Computed values

With r2SCAN+rVV10 shifted to the HSE06 gap, we obtain for C₈H₈Br₂N₂OSTe [P1̄] a real part of the refractive index at 589 nm with the electric field 4° off the a axis of 1.80, a principal refractive index at 589 nm (axis inclined 13° to c) of 2.41 and an index of refraction at 589 nm for light polarized almost perpendicular to the ac-plane of 2.85. Calculations on C₂₀H₂₀Br₄O₈ [P1̄] with r2SCAN+rVV10 yield a formation energy per atom of -0.31 eV atom⁻¹.